First-principles data

When a (11$\bar{2}$0)-oriented surface of rhombohedral Pb3 S4 Se1 Sn2 (R3m) (6.4 Å thick) is calculated with PBE, the average nearest-neighbor distance is 2.636 Å, the slab thickness d between the centres of the outermost atoms is 4.190 Å and the shortest interatomic distance is 2.421 Å.